Crystal & Space group & System & Method & Result \\
\hline
Ga2Al3As5(100) slab & I-4m2 & 6.1 Å thick & rSCAN & theoretical minimum direct band gap 0.893 eV \\
HfZr2TiN4 & Pmm2 & neutral V_N (site 1 of 4), 32-atom supercell, elemental reference states & r²SCAN & formation energy E_f 3.61 eV \\